Computed values

Formula  Symmetry  Case  Theory  q_Bader(Be) [e]  μ(Be) [μ_B]  Ω_rel [Å³]  Shortest Be-N interatomic distance [angstrom]  Shortest Be-Al interatomic distance [angstrom]  Shortest Be-Ti interatomic distance [angstrom]
TiAlN2 (titanium aluminum nitride)  I41/amd  Be(i), an ordered alloy  DFT-r2SCAN  1.65  0  9.2  1.67  2.09  2.10